| Crystal | Space group | Method | Result |
|---|---|---|---|
| trigonal Rb2MgNiH6 | P-3m1 | r2SCAN shifted to the HSE06 gap | static index of refraction (electronic only) 1.84; high-frequency dielectric constant 3.39; index of refraction at 589 nm 1.96; birefringence in the long-wavelength limit 0.180; birefringence at a wavelength of 589 nm 0.271; V-number 6.7 |
| monoclinic CeBr2Cl2 | P2/c | r2SCAN+rVV10 shifted to the HSE06 gap | static index of refraction (electronic only) 2.07; high-frequency dielectric constant 4.30; index of refraction at 589 nm 2.46; birefringence in the long-wavelength limit 0.290; birefringence at a wavelength of 589 nm 0.571; absorption threshold for vertical transitions at α = 1 μm⁻¹ 2.24 eV |
| RaRuCl6 | C2/c | r2SCAN+rVV10 shifted to the HSE06 gap | static index of refraction (electronic only) 2.01; high-frequency dielectric constant 4.04; index of refraction at 589 nm 2.15; birefringence in the long-wavelength limit 0.139; birefringence at a wavelength of 589 nm 0.199; absorption threshold for vertical transitions at α = 1 μm⁻¹ 2.01 eV |
| trigonal Ba3CdSi2O8 | P-3m1 | r2SCAN shifted to the HSE06 gap | static index of refraction (electronic only) 1.80; high-frequency dielectric constant 3.24; index of refraction at 589 nm 1.82; birefringence in the long-wavelength limit 0.044; birefringence at a wavelength of 589 nm 0.047; V-number 52 |